At the PET-OMat-S (machine-learned potential) level, antiperovskite FeCo3N (under uniaxial strain of +1.2% in the [110] direction) shows an energy relative to the unstrained structure of 0.792 meV/atom and an applied uniaxial stress (σ > 0 for tension) of 2.135 GPa.
According to DFT-LDA, β-PbO2 [P42/mnm] (+1% biaxial strain in the (110) plane, other dimensions held) has an energy relative to the unstrained structure of 3.066 meV/atom and an average of the two in-plane principal stresses (tension taken as positive) of 3.939 GPa.
At the rigid-ion Morse (force field) level, cubic SrSnO3 [Pm-3m] (+3% biaxial strain in the (111) plane, other dimensions held) shows an energy relative to the unstrained structure of 25.75 meV/atom and an average of the two in-plane principal stresses (tension taken as positive) of 9.525 GPa.
At the SevenNet-0 (machine-learned potential) level, Pd5Ni4 [Immm] (+2% uniaxial strain along [100], other dimensions held) shows an energy relative to the unstrained structure of 4.473 meV/atom and an applied uniaxial stress (σ > 0 for tension) of 5.119 GPa.
According to r2SCAN meta-GGA, MgSnP2O8 [C2/m] ((010)-plane biaxial strain: +1%) has an energy relative to the unstrained structure of 0.707 meV/atom and an average of the two in-plane principal stresses (tension taken as positive) of 1.462 GPa.
At the PET-OMAD-S+D3(BJ) (machine-learned potential) level, P2-sodium cobalt oxide [P63/mmc] ([1-100], [0001] shear strain component = +4.5%) shows an energy relative to the unstrained structure of 3.893 meV/atom and a shear stress σ_s of 3.040 GPa.
At the MS2 level, ordered Hf0.5Ti0.5O2 [P-421m] (+1.6% (001) biaxial strain, out-of-plane dimension fixed) shows an energy relative to the unstrained structure of 8.221 meV/atom and an average of the two in-plane principal stresses (tension taken as positive) of 7.160 GPa.
According to r2SCAN meta-GGA, Ba4Mg4AsP3O2 [Amm2] ((010)-plane biaxial strain: -3%) (remark: doubtful: two programs disagree under PBEsol) has an energy relative to the unstrained structure of 18.32 meV/atom.
According to PET-MAD-S 1.6 (machine-learned potential), Pt5NiPdSi2 [I-4m2] (-0.5% biaxial strain in the (001) plane) has an energy relative to the unstrained structure of 0.599 meV/atom and an average of the two in-plane principal stresses (tension taken as positive) of -1.264 GPa.
According to DFT (PBEsol), wurtzite-stannite copper cadmium germanium sulfide ((010)-plane biaxial strain: +0.5%) has an energy relative to the unstrained structure of 0.351 meV/atom and an average of the two in-plane principal stresses (tension taken as positive) of 0.662 GPa.
According to r2SCAN meta-GGA, ordered Hg0.5Zn0.5O [R-3m] (-2.4% (10-10) biaxial strain, out-of-plane dimension fixed) has an energy relative to the unstrained structure of 18.84 meV/atom and an average of the two in-plane principal stresses (tension taken as positive) of -9.918 GPa.
At the HSE06 hybrid DFT level, MoMn2Al5 [I4/mmm] (-4.5% [100] uniaxial strain, lateral dimensions fixed) (remark: doubtful) shows an energy relative to the unstrained structure of 20.19 meV/atom and an applied uniaxial stress (σ > 0 for tension) of -9.889 GPa.
According to HSEsol, Ir2CoPdSi2 [P3m1] (-3% (0001) biaxial strain, out-of-plane dimension fixed) (remark: doubtful) has an energy relative to the unstrained structure of 48.28 meV/atom and an average of the two in-plane principal stresses (tension taken as positive) of -20.73 GPa.
At the r2SCAN+D3(BJ) level, Sb2Se2Te [R-3m] (-2% uniaxial strain along [11-20]) shows an energy relative to the unstrained structure of 2.357 meV/atom and an applied uniaxial stress (σ > 0 for tension) of -1.323 GPa.
According to r2SCAN meta-GGA, HfOSe [P4/nmm] (-2.25% biaxial strain in the (110) plane) has an energy relative to the unstrained structure of 14.21 meV/atom and an average of the two in-plane principal stresses (tension taken as positive) of -7.178 GPa.
At the rev-vdW-DF2 level, thallium arsenic selenide [R3m] (under uniaxial strain of +1.5% in the [1-100] direction) shows an energy relative to the unstrained structure of 0.337 meV/atom and an applied uniaxial stress (σ > 0 for tension) of 0.206 GPa.
According to MACE-MPA-0 (machine-learned potential), rock-salt barium sulfide [Fm-3m] (+2.4% (111) biaxial strain, out-of-plane dimension fixed) has an energy relative to the unstrained structure of 12.09 meV/atom and an average of the two in-plane principal stresses (tension taken as positive) of 2.298 GPa.
At the PET-OMAD-S (machine-learned potential) level, ordered In0.875Al0.125Sb [Pmm2] (-4.5% [001] uniaxial strain, lateral dimensions fixed) shows an energy relative to the unstrained structure of 16.92 meV/atom and an applied uniaxial stress (σ > 0 for tension) of -5.064 GPa.
At the PET-OMAD-S (machine-learned potential) level, Sc5Sb4Se [I4/m] (under uniaxial strain of +1.5% in the [100] direction) shows an energy relative to the unstrained structure of 1.859 meV/atom and an applied uniaxial stress (σ > 0 for tension) of 1.692 GPa.
At the rigid-ion Morse (force field) level, scandium oxide [Pbca] ((100)-plane biaxial strain: +1.2%) shows an energy relative to the unstrained structure of 3.581 meV/atom and an average of the two in-plane principal stresses (tension taken as positive) of 4.041 GPa.
At the DFT (PBEsol) level, In2TiF6 [P-3m1] (under uniaxial strain of +0.8% in the [1-100] direction) shows an energy relative to the unstrained structure of -0.030 meV/atom and an applied uniaxial stress (σ > 0 for tension) of -0.062 GPa.
At the r2SCAN meta-GGA level, LaYScAlO6 [R3] (under uniaxial strain of -1% in the [11-20] direction) shows an energy relative to the unstrained structure of 0.950 meV/atom and an applied uniaxial stress (σ > 0 for tension) of -2.284 GPa.
At the PET-OMAD-S+D3(BJ) (machine-learned potential) level, K3BiAs6Se12 [P-3] (under uniaxial strain of +2% in the [1-100] direction) shows an energy relative to the unstrained structure of 1.290 meV/atom and an applied uniaxial stress (σ > 0 for tension) of 0.826 GPa.
At the PET-OMat-S (machine-learned potential) level, Pd7Ge [Fm-3m] ((001)-plane biaxial strain: -1.2%) shows an energy relative to the unstrained structure of 1.286 meV/atom and an average of the two in-plane principal stresses (tension taken as positive) of -1.159 GPa.
At the rigid-ion Morse (force field) level, 2H delafossite copper aluminum oxide ((10-10)-plane biaxial strain: +1%) shows an energy relative to the unstrained structure of 3.192 meV/atom and an average of the two in-plane principal stresses (tension taken as positive) of 5.077 GPa.
At the rev-vdW-DF2 level, ordered GaTe0.5S0.5 [R3m] (under uniaxial strain of -2% in the [1-100] direction) shows an energy relative to the unstrained structure of 2.470 meV/atom and an applied uniaxial stress (σ > 0 for tension) of -1.441 GPa.
According to DFT (PBEsol), TaNbAu8Ag2 [P4/mmm] (under uniaxial strain of -0.75% in the [001] direction) (remark: doubtful) has an energy relative to the unstrained structure of 0.091 meV/atom.
According to AM05, NaCuSe [Cmme] (+2% biaxial strain in the (001) plane, other dimensions held) has an energy relative to the unstrained structure of 3.849 meV/atom and an average of the two in-plane principal stresses (tension taken as positive) of 1.166 GPa.
At the rev-vdW-DF2 level, Hf2ZrTiSe8 [P2] (+1.6% biaxial strain in the (100) plane, other dimensions held) shows an energy relative to the unstrained structure of 4.598 meV/atom and an average of the two in-plane principal stresses (tension taken as positive) of 2.021 GPa.
At the PET-OMat-S (machine-learned potential) level, plutonium trifluoride [P63/mmc] (under uniaxial strain of +1.6% in the [11-20] direction) shows an energy relative to the unstrained structure of 0.415 meV/atom and an applied uniaxial stress (σ > 0 for tension) of 0.824 GPa.
At the DFT (PBEsol) level, ordered Cs0.5Na0.5Br [P4/nmm] (+1.5% (001) biaxial strain, out-of-plane dimension fixed) shows an energy relative to the unstrained structure of 1.673 meV/atom and an average of the two in-plane principal stresses (tension taken as positive) of 0.483 GPa.
According to PET-OMat-S (machine-learned potential), CoSc2O [R-3m] (-3% [0001] uniaxial strain, lateral dimensions fixed) has an energy relative to the unstrained structure of 7.722 meV/atom and an applied uniaxial stress (σ > 0 for tension) of -5.763 GPa.